Crystal	Space group	Method	Remark	Result
CsCl-type LiHg	Pm-3m	DFT (r2SCAN)	-	bulk modulus B0 36 GPa
ThCr2Si2-type Ni2SmAs2	-	DFT (r2SCAN)	-	ΔEf -0.9 eV atom⁻¹
IrGe2(111)	No. 225	DFT (r2SCAN)	-	surface energy 0.8 J/m^2
chalcopyrite AlAgSe2	No. 122	the study of doping limits (r²SCAN, against HSE06's band edges)	-	n-type doping limit below the CBM 0.80 eV; p-type dopability limit above the valence band edge -0.15 eV; minimum of the electron and hole doping limits -0.15 eV
Au5Cu6Pd	No. 123	DFT (r2SCAN)	-	mass density 14.25 g/cm³; energy relative to competing phases 39 meV per atom; crystal binding energy relative to isolated atoms 3.76 eV atom⁻¹; DOS at the Fermi level 0.27 per eV per atom
pyrochlore Rh2Tl2O7	-	SCAN	-	ΔEf -0.9 eV atom⁻¹
Tl2UO4	Cmce	r²SCAN+rVV10	-	mean atomic volume 19 Å^3/atom
Mo2V5Pd2N6	No. 156	r²SCAN+rVV10	-	ΔEf -1.0 eV atom⁻¹
Co2Ni7Si3	P4/mmm	DFT (r2SCAN)	the magnetic order is undecided	net spin moment 0.0 μB/atom
GaRbSi2S6	No. 1	hybrid DFT (HSE06)	-	calculated minimum vertical gap between the valence and conduction bands 4.42 eV
Ir4ScLiSi4	No. 123	DFT-PBEsol	-	G 72 GPa; E-modulus 190 GPa
AlCo8Fe7	No. 221	DFT (r2SCAN)	-	ΔEf -0.3 eV atom⁻¹